First-principles data

Mg₂NiTe₃ (space group P6₃22, no. 182) by MACE-MPA-0 (machine-learned potential) (remark: not the ground state) => volume 24.4 Å³/atom